Calculations on a neutral O monovacancy (V$_\text{O}$) in CoBaO$_2$ in P3$_1$21 (O-rich conditions) with r²SCAN+U yield a formation energy of 5.00 eV. Calculations on a neutral O monovacancy (V$_\text{O}$) in TaBa$_2$O$_4$ in I4/mmm (O-rich conditions) with r2SCAN yield a formation energy of 5.89 eV. Calculations on a neutral Sb monovacancy (V$_\text{Sb}$) in YSb$_3$Te$_6$ in R3m (Sb-rich conditions) with r²SCAN+rVV10 yield a formation energy of 1.00 eV. Calculations on a neutral Ta monovacancy (V$_\text{Ta}$) in monoclinic TaInO$_4$ (Ta-rich conditions) with r2SCAN yield a formation energy of 16.05 eV. With r2SCAN, we obtain for a neutral Si monovacancy (V$_\text{Si}$) in Hf$_3$SiO$_8$ in P$\bar{4}$3m (Si-rich conditions) a formation energy of 13.21 eV. With r2SCAN, we obtain for a neutral Ga monovacancy (V$_\text{Ga}$) in GaPt$_7$ in Fm$\bar{3}$m (Ga-rich conditions) a formation energy of 2.11 eV. Calculations on a neutral Si vacancy in Mn7Si3O14 in P21 (Si-rich) with r2SCAN yield a formation energy of 5.95 eV. Calculations on a neutral Tl vacancy in Ho3Tl5 in Cmcm (Tl-rich) with r2SCAN yield a formation energy of 0.57 eV.